Calculated properties

crystal & space group & case & theory & remark & result \\
\hline
ordered HfS$_{1.5}$Se$_{0.5}$ & Pm & two-dimensional (2D) nanosheet, 2 layers thick & r2SCAN+rVV10 & doubtful & electron effective mass 0.44 mₑ \\
MoNiP & Pnma & vanadium substitutional on molybdenum, 1 out of 8 & GGA-PBEsol & - & a 5.751 angstrom; unit cell dimension b 3.593 angstrom; unit-cell parameter c 6.921 angstrom; average distance from the dopant site to its 15 nearest neighbors 2.734 angstrom; relative change in volume per atom -0.679 % \\
ordered Sn$_{0.5}$Ge$_{0.25}$Si$_{0.25}$ & Pm & - & HSE & - & mean density of states in a window of roughly ±0.4 eV centred on E$_F$ 0.043 states/eV per atom \\
FrGaSSe & P$\bar{1}$ & (100) facet, 5.5 Å thick & GGA-PBEsol & - & ionization energy 4.74 eV \\
BaV2O6 & P21/c & (010) surface, 7.9 Å film & LDA+U & - & ionization energy 6.42 eV \\
Al$_7$Ta$_6$ & R$\bar{3}$m & - & PET-OMat-S (machine-learned potential) & - & bulk modulus K 153 GPa \\
CaCu$_4$Rh & F$\bar{4}$3m & - & LDA & - & mean density of states in a window of roughly ±0.4 eV centred on E$_F$ 0.406 states/eV per atom \\
MgRh$_2$Zn$_2$ & - & (100)-oriented slab, thickness: approx. 14 Å, indexing: ordered cell, substitution: Cd for outermost Zn & vdW-DF3-opt1 & - & mean density of states in a window of roughly ±0.2 eV centred on E$_F$ 0.472 states/eV per atom \\
GaNi$_2$Y & R$\bar{3}$m & (11$\bar{2}$0) facet, 12.3 Å thick & AM05 & doubtful: it includes the strain energy of another functional's geometry & surface energy 1.82 J m-2 \\
La$_2$PdPt & R$\bar{3}$m & (11$\bar{2}$0) facet, 8.4 Å thick & rMS-RPBEl & - & work function φ 3.00 eV \\
HfV2P & Cmcm & (100) surface, 6.7 Å film & r2SCAN+SOC & doubtful: it includes the strain energy of another functional's geometry & surface energy 2.77 J m-2 \\
BaAuSn & Imm2 & - & GGA-PBEsol & without LO-TO splitting & top zone-centre optical mode 139 cm-1 \\